First-principles data

[optB88-vdW//rev-vdW-DF2] atomic I adsorbed on Al/Cu-terminated θ-CuAl2(101) (remark: the same calculation in rev-vdW-DF2 missed its lab check): adsorption energy (negative if bound) = -2.86 eV, formation energy (against HI(g) and H2(g)) = -1.78 eV
[RPBE-D3//r2SCAN+rVV10] EtSH adsorbed on Si(111), with one F on each top Si atom, coverage 0.87 per nm², intact (remark: not checked against measurements; an idealized termination): adsorption energy (negative if bound) = -0.21 eV
[rev-vdW-DF2] N₂H₄ adsorbed on Ru(0001) precovered with 1.3 dmpd per nm², 1.59 nm² cell, dmpd: 2,4-dimethylpentadienyl (remark: this method missed its lab check on clean surfaces): adsorption energy (negative if bound) = -1.41 eV
[rev-vdW-DF2] NH₃ adsorbed on Ir(111) already carrying 9.7 O adatoms per square nanometre, 1.03 nm² cell (remark: this method missed its lab check on clean surfaces; the layer rearranges into a higher form than its reference, and a lower one may exist; the search may have missed a lower arrangement of the layer): adsorption energy (negative if bound) = -1.19 eV, change in adsorption energy from the clean surface (positive if weaker) = 0.12 eV
[rev-vdW-DF2//r2SCAN+rVV10] SiMe3Cl adsorbed on GaAs(100)-(2×2), ending in As-S pairs, coverage 0.78 per nm², intact (remark: not checked against measurements): adsorption energy (negative if bound) = -0.54 eV
[r2SCAN+rVV10//rev-vdW-DF2] Ru(CO)₄* on Al-terminated RuAl(100) precovered by CH₃CH(CH₂)CH₃* at 1.9 nm⁻², 1.07 nm² cell (remark: the same calculation in rev-vdW-DF2 missed its lab check on clean surfaces; an adsorbed state may be short-lived; it may split as it lands): adsorption energy (negative if bound) = -3.26 eV, change in adsorption energy from the clean surface (positive if weaker) = -0.12 eV
[r2SCAN+rVV10//rev-vdW-DF2] Al(CH₃)₃ adsorbed on Mo(110) already carrying 14.3 Al adatoms per square nanometre, 1.12 nm² cell (remark: the same calculation in rev-vdW-DF2 missed its lab check on clean surfaces; an adsorbed state may be short-lived): adsorption energy (negative if bound) = -0.72 eV, change in adsorption energy from the clean surface (positive if weaker) = 1.45 eV
[r2SCAN+rVV10] CO₂ on hydroxyl-covered wurtzite ZnO(0001), bridging OH density 5.6 nm⁻², coverage 0.92 per nm², intact (remark: not checked against measurements; the slab has an unscreened polarization field; a bond of the surface opens): adsorption energy (negative if bound) = -1.61 eV
[optB88-vdW//rev-vdW-DF2] AlCl3 adsorbed on the Br-precovered (7.7 nm⁻²), Al/Sc-terminated Al3Sc(111) surface, 1.16 nm² of surface per periodic cell (remark: the same calculation in rev-vdW-DF2 missed its lab check on clean surfaces): adsorption energy (negative if bound) = -0.75 eV
[HSE06-D3//r2SCAN+rVV10] Hf(NMe2)4 adsorbed on InP(100)-(2×2), ending in P dimers with one H each, coverage 0.72 per nm², intact (remark: not checked against measurements): adsorption energy (negative if bound) = -1.22 eV
[RPBE-D3//r2SCAN+rVV10] O3 adsorbed on GaN(0001), with three Cl for every four top Ga atoms, coverage 0.95 per nm², intact (remark: not checked against measurements; distant slab atoms move, so it may depend on the cell's size; the slab has an unscreened polarization field; at best metastable, as a reacted form is lower in r2SCAN+rVV10): adsorption energy (negative if bound) = 0.12 eV
[optB88-vdW//rev-vdW-DF2] SiH₄ adsorbed on Si-terminated PtSi(011) (axes b < a < c) carrying 10.1 preadsorbed F per nm², 1.58 nm² cell (remark: the same calculation in rev-vdW-DF2 missed its lab check on clean surfaces; the surface itself rearranges; the layer rearranges into a lower form than its reference; an adsorbed state may be short-lived; it may split as it lands; the layer has a lower arrangement that the search missed; may include a further rebuilding of the surface): adsorption energy (negative if bound) = -0.21 eV, change in adsorption energy from the clean surface (positive if weaker) = 0.07 eV
[RPBE-D3//r2SCAN+rVV10] CF4 adsorbed on bare monoclinic HfO2(001), coverage 0.95 per nm², intact (remark: not checked against measurements; the surface is metastable, as it has a lower form): adsorption energy (negative if bound) = -0.05 eV
[RPBE-D3//r2SCAN+rVV10] W(NtBu)2(NMe2)2 adsorbed on fluorinated bixbyite Y2O3(111), with 3.1 bridging F per nm², coverage 0.52 per nm², intact (remark: not checked against measurements): adsorption energy (negative if bound) = -1.52 eV
[RPBE-D3//r2SCAN+rVV10] aniline adsorbed on hydroxylated monoclinic ZrO2(-111), with 2.3 terminal OH, 2.3 bridging OH and 2.3 H2O per nm², coverage 0.75 per nm², intact (remark: not checked against measurements): adsorption energy (negative if bound) = -1.17 eV
[optB88-vdW//rev-vdW-DF2] Si₂H₆ adsorbed on the F-precovered (16.9 nm⁻²), Si-terminated (112) surface of tetragonal WSi₂, 1.24 nm² cell (remark: the same calculation in rev-vdW-DF2 missed its lab check on clean surfaces; the surface itself rearranges; the layer rearranges into a lower form than its reference; the layer has a lower arrangement that the search missed; may include a further rebuilding of the surface): adsorption energy (negative if bound) = -0.46 eV, change in adsorption energy from the clean surface (positive if weaker) = 0.00 eV